Simulation summary

Crystal  System  Theory  Remark  log10 of the association constant at 25 °C
[Ga(H2O)6]^3+ + C4H4O5^2- = [Ga(C4H4O5)(H2O)3]^+ + 3 H2O (aqueous)  ligand, in any protonation state: L-malate  r2SCAN-D4/SMD//B3LYP-D4 with no outer waters  the same calculation in ωB97M-V/SMD missed its lab check; the method's mean absolute error on like measurements is 8.8 log units  23.7